Calculations on a random alloy of Mg0.631Zn0.369O (space group Fm-3m) with r2SCAN yield an energy of formation of -2.44 eV per atom.
With r2SCAN+rVV10, we obtain for Sr(SeH)I (space group P63mc) an energy of formation of -1.30 eV per atom.